DFT results

At the ωB97M-V//ωB97X-D3(BJ) level, gaseous RuO2H2⁻ (anion of: dihydridodioxoruthenium) shows a ground-state spin multiplicity of 2.
According to r2SCAN with a full core hole, an O atom (neighbours Zn at 1.95 Å (which has 4 O), Zn at 2.09 Å (4 O), Zn at 2.12 Å (5 O), In at 2.13 Å (5 O)) in amorphous In-Ga-Zn oxide (In:Ga:Zn = 1:1:4) (defect-free, quenched sample 1, 1 eV broadening, energy scale calibrated to ZnO's measured peak) (remark: such values missed their lab check; a learned potential made the glass) has an onset of the O K-edge absorption (where the cross-section reaches 0.25 Mb) of 531.55 eV, a centroid of the O K-edge absorption (over 528 to 548 eV) of 538.21 eV, a peak energy of the O K-edge absorption (1st of 2 peaks) of 537.1 eV and a peak energy of the O K-edge absorption (2nd of 2 peaks) of 544.9 eV.
According to r2SCAN+rVV10, polar orthorhombic (Pca21) ZrO$_{2}$ with Bi on 12.5% of the cation sites and compensating vacancies on 3.12% of the O sites (fully relaxed, single Zr$_{28}$Bi$_{4}$O$_{62}$ SQS) has a mean static permittivity (at fixed strain) of 28.3, a static permittivity along the long axis a (at fixed strain) of 23.5, a static permittivity along b (at fixed strain) of 28.9 and a static permittivity along the polar axis c (at fixed strain) of 32.6.
At the transition-state theory on ωB97M-V//PBE0-D3(BJ) level, the gas-phase reaction Hf(iBu)Cl3 → HfHCl3 + Me2C=CH2 (remark: not checked against measurements; the saddle lies below the separated products) shows a log10 of the high-pressure rate constant in s⁻¹ (200 °C) of 1.3, a log10 of the high-pressure rate constant in s⁻¹ (300 °C) of 3.4 and a log10 of the high-pressure rate constant in s⁻¹ (400 °C) of 4.9.
At the r2SCAN+rVV10 level, the reaction Si-N + H2O → Si-OH + H-N of one molecule with one Si-N bond in a-Hf$_{2}$Si$_{2}$O$_{5}$N$_{2}$ (at one 1.7 Å bond picked as typical, with the attacked Si bonded to 2 O and 2 N, and the leaving N to 3 Si at angles of 122° and 123° to the bond, in the product) (remark: a learned potential made the glass; other bonds change too; the attacked bond doesn't fully break) shows a Bader charge of the attacked Si of 3.17 e, a Bader charge of the leaving N of -2.04 e, a Bader charge of the molecule's O of -1.42 e and a Bader charge of the transferred H of 0.47 e.
At the HSE level, wurtzite-type AlN with zinc substituted on 25% and titanium on 25% of the cation sites (fully relaxed, single Al$_{24}$Zn$_{12}$Ti$_{12}$N$_{48}$ SQS) shows a static permittivity perpendicular to c (at fixed strain) of 10.61 and a static permittivity along c (at fixed strain) of 12.97.
According to r2SCAN+rVV10, an O atom (in a molecule with no bond to the surface; bonded to C; accepting an H bond from O) of intact adsorbed HCOOH on α-cristobalite SiO2(101) with 2.4 OSiMe3 and 2.4 OH per nm² (coverage 0.61 per nm²) (remark: one of several forms of this termination; at best metastable, as a reacted form is lower) has a bond length O-C of 1.21 Å, a hydrogen-bond length from H to its acceptor (accepted from O) of 1.70 Å and a height above the adsorbate-free surface's top heavy atom of -1.9 Å.
At the HSE06 (partly with r2SCAN force constants) + T-matrix and Boltzmann transport level, In on Ga's site in α-Ga2O3 in R-3c (neutral, 1e20 defects/cm³, averaged over directions) (remark: the same calculation in r2SCAN missed its lab check) shows a lattice thermal conductivity at 300 K (with only the defect's mass change) of 14.2 W/(m K) and a lattice thermal conductivity at 300 K (with only the defect's force-constant change) of 14.4 W/(m K).
According to r2SCAN-D4//ωB97X-D3(BJ), the reaction ZnClI(g) + e⁻ → ZnCl⁻(g) + I(g) (remark: not checked against measurements) has a thermochemical threshold energy at 0 K of 1.19 eV.
At the r²SCAN level, an In atom (bonded to 5 O; 3.45 Å from the defect) at interstitial H (charge -1; as H on metal; nearest metals Ga at 1.6 Å, Zn at 3.1 Å, Zn at 3.2 Å, Ga at 3.2 Å and Zn at 3.3 Å) in low-density amorphous InGaZnO$_{4}$ (5.24 g/cm³) (remark: not checked against measurements; a learned potential made the glass; usually not the lowest form at this charge; without the cell's charged background, about 0.2 eV higher per unit of positive charge; with the core hole its sign may differ) shows an initial-state In 1s binding-energy shift (relative to its element's mean in the defect-free film) of -0.54 eV and an initial-state In 1s binding-energy shift (relative to the same atom without the defect) of -0.04 eV.
At the HSE06 on r2SCAN geometries level, an O atom (bonded to 2 In, 1 Ga and 1 Zn; 3.82 Å from the defect) at interstitial H (charge -1; as a hydroxyl; nearest metals In at 2.5 Å, In at 2.7 Å, Ga at 2.8 Å, In at 2.8 Å and In at 2.9 Å) in a-In–Ga–Zn–O with cation ratio In:Ga:Zn = 2:2:1 (remark: such values missed their lab check; a learned potential made the glass; metals trap two of the electrons, and in HSE06 such forms are almost never as stable as charge +1) shows a quadrupole coupling C_Q of ¹⁷O of -3.44 MHz.
According to HSE06 on r2SCAN geometries, an added Ru atom in hydrogenated amorphous silicon carbide with 42% H (SiC:H) (+2 charge state, Fermi level at the middle of the gap, averaged over supercells using the most stable site in each) (remark: not checked against measurements; the glass is a bond-switching model) has a solution energy (against a free Ru atom) of -1.58 eV.